Computed values

## orthorhombic La4Pd3Cu [Pmm2]
DFT (r2SCAN) results
color coordinate L*: 75
a*: 0.00
CIELAB b*: 9
CIE 1976 a,b chroma: 9

## hexagonal Pd6Ge2S [P-62m]
DFT (r2SCAN) results
color coordinate L*: 80
a*: 3
CIELAB b*: 4
CIE 1976 a,b chroma: 5

## tetragonal VCrMn [P4mm]
DFT (r2SCAN) results
color coordinate L*: 76
a*: 2
CIELAB b*: 1
CIE 1976 a,b chroma: 2

## rhombohedral Sr2Pd3Ag [R-3m]
DFT (r2SCAN) results
color coordinate L*: 79
a*: -4
CIELAB b*: 6
CIE 1976 a,b chroma: 7

## tetragonal YMg2Si2 [P4/mmm]
DFT (r2SCAN) results
color coordinate L*: 76
a*: 0.00
CIELAB b*: -3
CIE 1976 a,b chroma: 3

## tetragonal Ni2CuAuN [P4/mmm]
DFT (r2SCAN) results
color coordinate L*: 75
a*: -5
CIELAB b*: 15
CIE 1976 a,b chroma: 16

## orthorhombic ordered Mg0.2Zn0.8 [Cmcm]
DFT (r2SCAN) results
color coordinate L*: 93
a*: 0.00
CIELAB b*: -1
CIE 1976 a,b chroma: 1

## Mg3Pd3AgZn2 [P-62m]
DFT (r2SCAN) results
color coordinate L*: 86
a*: -1
CIELAB b*: 8
CIE 1976 a,b chroma: 8

## SrZrRh2 [P4/mmm]
DFT (r2SCAN) results
color coordinate L*: 73
a*: 2
CIELAB b*: 4
CIE 1976 a,b chroma: 4

## cubic CrMnFeSb [F-43m]
DFT (r2SCAN) results
color coordinate L*: 73
a*: 5
CIELAB b*: -4
CIE 1976 a,b chroma: 7

## tetragonal WMo2 [I4/mmm]
DFT (r2SCAN) results
color coordinate L*: 80
a*: 1
CIELAB b*: -1
CIE 1976 a,b chroma: 2

## orthorhombic Ti3NiIr2GaAl2 [Amm2]
DFT (r2SCAN) results
color coordinate L*: 78
a*: 2
CIELAB b*: 0.00
CIE 1976 a,b chroma: 2